Crystal  Symmetry  Case  Theory  Remark  Result  measured
hexagonal zirconium molybdenum nitride ZrMoN2  P-6m2  B_{N} defect, site fraction 1/18  r2SCAN  -  density of states within about 0.4 eV of the Fermi level 0.460 states/eV per atom  -
orthorhombic Hf4CN  Cmmm  -  PBE  without LO-TO splitting  highest zone-center phonon 615 cm⁻¹  -
tetragonal intermetallic ScZn2(001) surface  I41/amd  17.7-Å-thick slab  PBE  -  surface energy 0.90 J/m²  -
keatite (SiO2)  P43212  (001) surface, 4.6 Å film  PBE0@PBE  -  theoretical band gap 4.39 eV  bulk SiO2 (α-quartz, P3121): band gap = 8.9 eV
Pd2Co3  C2/m  -  PBEsol  -  density of states within about 0.4 eV of the Fermi level 1.082 states/eV per atom; spin polarisation near the Fermi level -65.88 %; largest spin moment on one atom 1.874 μB  -
tetragonal bismuth aluminum oxide BiAlO3  I4/mcm  -  PBE  -  density 8.560 g/cm³; mean distance to the nearest neighbour 2.032 Å; lattice constant a 5.353 Å; lattice constant c 7.690 Å; mean distance from Bi to its 12 nearest neighbours 2.698 Å  BiAlO3 (perovskite, R3c): density = 8.201 g/cm³ (from unit-cell volume)
orthorhombic Si3GeSn2(100) surface  Imm2  8.2 Å thick hydrogen-passivated film  revPBE  doubtful: it includes the strain energy of another functional's geometry  surface energy relative to the bulk and H2 molecules 0.236 J/m²  -
PtIn2Zn  P4/mmm  -  PBEsol  -  theoretical band gap 0.00 eV  -
tetragonal Rb4HCl3(110) surface  P4/mmm  16.2-Å-thick slab  PBEsol  -  ionization energy 3.91 eV  -
tetragonal neodymium manganese silicide NdMn2Si2(100) surface  I4/mmm  3.9-Å-thick slab  PBEsol  -  surface energy 2.03 J/m²  -
orthorhombic intermetallic Ca2PdCd  Amm2  -  PET-OMat-S (machine-learned potential)  -  volume 27.0 Å³ per atom  -
cubic Na2S(111) surface  -  15.1-Å-thick slab  LAK  doubtful: it includes the strain energy of another functional's geometry  surface energy 0.33 J/m²  -